At the WC level, TaNb5N6 (P-6m2) shows an electronic DOS in a window of about ±0.4 eV centered on the Fermi energy of 0.209 states/eV per atom.
At the GGA-PBEsol level, ordered Mg<sub>0.5</sub>Cd<sub>0.5</sub>S (No. 160) shows a V/N of 23.6 Å³ per atom.
According to rVV10+SOC, WMo3Te8 (P-6m2) (remark: doubtful: it includes the strain energy of another functional's geometry) has an enthalpy of formation of -0.11 eV atom⁻¹.
According to GGA-PBEsol, ZrWO<sub>5</sub> (No. 6) (+2% (001) biaxial strain) (remark: doubtful) has a CBM effective mass of 0.67 mₑ.
At the HSE06@PBE level, ordered Mg<sub>0.25</sub>Cd<sub>0.25</sub>Zn<sub>0.5</sub>O (No. 156) (P3m1 atomic arrangement with 20% mixed pairs) shows a calculated band gap of 2.10 eV.
According to GGA-PBEsol, orthorhombic tridymite (SiO2) (C2221) (+1.5% uniaxial strain along [010]) has an energy relative to the unstrained structure of 0.566 meV atom⁻¹ and a uniaxial stress σ (positive in tension) of 0.918 GPa.
According to PET-OMat-S (machine-learned potential), V2PtNiSi2 (R3m) has an elastic stiffness coefficient c<sub>44</sub> of 52.49 GPa, a Voigt-Reuss-Hill Poisson ratio ν<sub>VRH</sub> of 0.340, a polycrystalline longitudinal sound velocity of 5.548 km/s, a polycrystalline shear wave velocity of 2.732 km/s and an elastic Debye temperature θ<sub>D</sub> of 370.0 K.
At the PET-OMat-S (machine-learned potential) level, Be<sub>2</sub>BVO<sub>6</sub> (No. 146) shows a bulk elastic modulus of 54 GPa.